Within r²SCAN+rVV10//rev-vdW-DF2, atomic H on Me-amd/Ru(10-15) (2.4 Me-amd per nm²) (1.69 nm² cell, Me-amd: N,N'-dimethylacetamidinate) (remark: the same calculation in rev-vdW-DF2 missed its lab check on clean surfaces; the clean surface's cell may differ in width) is found to have a change in adsorption energy from the clean surface (positive if weaker) of 0.07 eV. Within DFT-r2SCAN, a freestanding 3.07 nm thick membrane with (111) surface orientation, made of Al3 Sc1 (Pm-3m, No. 221) (slab of 13 atomic layers, ordered O adlayer (3.5 atoms/nm²) on the top surface, 300 K, transport along [1-21]) (remark: not checked against measurements) is found to have a ballistic conductance per width of 14.2 G₀/nm, a ballistic conductance per cross-sectional area of 0.359 ×10¹⁵ S/m², a ratio to the bulk's ballistic conductance per area of 0.639, a ratio to the bulk's conductivity (at the same constant relaxation time) of 0.424 and a ratio to the clean film's ballistic conductance (along the same crystal direction) of 0.982. Within r²SCAN ΔSCF on HSE06 geometries, an O atom (bonded to 2 Al at 1.80 to 1.97 Å, 1 Ga at 1.89 Å and 1 Zn at 2.19 Å; 4.6 Å from the defect's centre; 0.4 Å into the amorphous Al2O3 from the interface) at an O vacancy (charge +2; 1.4 Å into the amorphous InGaZn4O7 from the interface) in a stack of a-Al2O3/a-InGaZn4O7 stack (remark: atoms' shifts narrowly missed their lab check; one small model of the interface) is found to have a core-level O 1s binding-energy shift (relative to the same atom without the defect) of 0.71 eV. Within DFT-PBEsol, Al1 Mo3 (Pm-3n, No. 223) (structure type Cr3Si, tensile axis ∥ [100], other σ_ij = 0) is found to have a true tensile stress (at 1% tensile strain) of 3.88 GPa, a true tensile stress (at 2.5% tensile strain) of 9.22 GPa, a true tensile stress (at 5% tensile strain) of 17.0 GPa, a true tensile stress (at 7.5% tensile strain) of 23.6 GPa, a true tensile stress (at 10% tensile strain) of 29.0 GPa and a true tensile stress (at 12.5% tensile strain) of 33.2 GPa. Within rev-vdW-DF2, the band of the O-H stretch of hydrogen-bonded OH bonded to Si (2 modes per cell) at the reacting site after the step O-MoCl4* + N2H4 → O-MoCl3(NHNH2)* + HCl (earlier: MoCl5 binds at O-H and loses Cl as HCl) on alpha-cristobalite SiO2 (101) surface carrying 4.9 × 10¹⁴ single silanols/cm² (computational cell 1.6 nm² in area) (remark: the product may have lower forms) is found to have a mean length of the stretching bonds of 0.985 Å. Within HSE06 ΔSCF on r²SCAN+rVV10 geometries, a surface Al atom (bonded to 3 O, and to Cl of the adsorbate; 0.5 Å below the adsorbate-free surface's top heavy atom) beside intact adsorbed AlCl3 on clean amorphous Al2O3 surface (coverage 0.90 × 10¹⁴ cm⁻²) (remark: its lab check passed, but had no case like this; one small patch, and a learned potential made the glass; partly dissociated, with a bond stretched by over 18%; a bond of the surface opens) is found to have a core-level Al 2p3/2 binding-energy shift (relative to the substrate's own line) of 0.79 eV. Within PBEsol on HSE06 geometries, an aluminum–aluminum defect pair (Al_Si–Al_Si) in sinoite (Si2N2O) (-1 charge state, S = 1/2, symmetry close to C1) is found to have a net spin on all the Al atoms of 0.00 electrons, a net spin on all the N atoms of 0.90 electrons, a net spin on all the O atoms of 0.09 electrons and a net spin on all the Si atoms of 0.02 electrons. a single Pd adatom at an A step (with a square microfacet) of Al(111) was studied in r²SCAN+rVV10 (remark: this method missed its lab check on barriers; the adatom is metastable, as it's lower once it enters or rearranges the surface), where its hopping barrier on the upper terrace equals 0.071 eV, its hopping barrier along the step's foot equals 0.654 eV, its barrier for descending the step by a hop, from its upper edge equals 0.693 eV, its Ehrlich-Schwoebel barrier by a hop (descent saddle less terrace saddle) equals 0.567 eV, its barrier for descending the step by exchange, from its upper edge equals 0.008 eV and its Ehrlich-Schwoebel barrier by exchange (descent saddle less terrace saddle) equals -0.118 eV. Within r²SCAN+rVV10, the reaction Ti-O + NH3 → Ti-NH2 + H-O of one molecule with one Ti-O bond in amorphous TiSi2O6 (at one 1.79 Å bond picked as typical, with the attacked Ti bonded to 4 O, and the leaving O to 1 Si and 1 Ti at an angle of 129° to the bond, at the transition state) (remark: a learned potential made the glass; the attacked bond doesn't fully break) is found to have an imaginary wavenumber with the rest of the glass held still of 435 cm-1, a distance from the attacked Ti to the leaving O of 2.15 Å, a distance from the attacked Ti to the molecule's N of 2.01 Å, a distance from the molecule's N to the transferred H of 1.51 Å and a distance from the leaving O to the transferred H of 1.08 Å. a single Ir_Si defect in the first atomic layer of Co/Si-terminated CoSi(100) was studied in BEEF-vdW on rescaled rev-vdW-DF2 geometries (remark: the same calculation in rev-vdW-DF2 missed its lab check on pure metals; the clean slab may be magnetic), where its substitution energy (Ir taken from solid Ir, Si returned to solid Si) equals 1.88 eV. Within DFT-r2SCAN, an In atom (with a share of the trapped electrons; neighbours O at 2.19, 2.24, 2.28 and 2.38 Å; nearest metal In at 2.81 Å; 2.91 Å from the defect) at interstitial H (charge -1; as a hydroxyl; nearest metals Zn at 2.4 Å, In at 2.6 Å, In at 2.9 Å, In at 3.0 Å and In at 3.0 Å) in amorphous indium zinc oxide with an atomic In:Zn ratio of 5:1 (remark: a learned potential made the glass; the structure isn't a minimum in HSE06; it may ionize in a larger cell; metals trap two of the electrons, and in HSE06 such forms are almost never as stable as charge +1; includes a lasting rearrangement of the glass) is found to have a gain of s electrons in the atom's sphere (relative to the same atom without the defect) of 0.10. A C atom (in C5H7O2; bonded to O and 2 C; one of 2 alike) of reacted acetylacetone (enol) (split into C5H7O2 (on Hf) and H (on O)) on hydroxylated m-HfO2(-111) surface with terminal OH, bridging OH and H2O coverages of 2.3, 2.3 and 2.3 nm⁻² (coverage 0.76 × 10¹⁴ cm⁻²) was studied in r²SCAN ΔSCF on r²SCAN+rVV10 geometries (remark: not checked against measurements; other products may be lower), where its core-level C 1s binding-energy shift (relative to C bonded to O and 2 C in gaseous Hacac, C-O 1.25 Å, C-C 1.43 to 1.50 Å) equals -1.03 eV, its initial-state part of the C 1s shift (relative to C bonded to O and 2 C in gaseous Hacac, C-O 1.25 Å, C-C 1.43 to 1.50 Å) equals 0.20 eV and its final-state (screening) part of the C 1s shift (relative to C bonded to O and 2 C in gaseous Hacac, C-O 1.25 Å, C-C 1.43 to 1.50 Å) equals -1.23 eV. an α-In2Se3-type monolayer of In2SSe2 (S-In-Se-In-Se from the bottom) (the polar form is the one with its fourfold metal below, in a form with sixfold metals and the middle anion centred (AbCaB), on the polar form's lattice) was studied in HSE06 on r²SCAN+rVV10 geometries (remark: not checked against measurements; rough at this method's coarser settings), where its energy relative to the polar form equals 131.92 meV per 5-atom cell. Within rev-vdW-DF2, (CH3)2NNH2(ads) → CH3N(CH2)NH2(ads) + H(ads) on Mo(110) at a CO precoverage of 10.7 nm⁻² (slab area 1.12 × 10⁻¹⁴ cm² per cell) (remark: this method missed its lab check on clean surfaces' barriers; the barrier may be too high, as the path starts above the reactants' lowest state; further bonds break past the saddle) is found to have an activation barrier from the adsorbed reactant of 1.05 eV and an energy of the transition state less that on the clean surface, both relative to the gas of 1.28 eV. the TS of Zn–Te bond cleavage by OH⁻ in water, for the Zn(OH)(H2O)2–TeH cluster model of ZnTe (3 further explicit waters, etchant at 1 mol/L, hydrolysis; at this point: Zn-O forms and Zn-Te breaks) was studied in ωB97M-V/SMD//B3LYP-D4, where its Zn-Te Wiberg bond order (bond to the leaving group) equals 0.06, its intrinsic atomic orbital charge on the central Zn equals 1.52 e, its intrinsic atomic orbital charge on the leaving Te equals -0.83 e and its Zn-O Wiberg bond order (forming bond) equals 0.09. the gas-phase dissociative electron attachment e⁻ + CrO2(OiPr)2 → CrO(OiPr)2 + O⁻ was studied in ωB97M-V//ωB97X-D3(BJ) (remark: not checked against measurements; the double hybrid and the other functionals disagree), where its thermochemical threshold energy at 0 K equals 2.57 eV.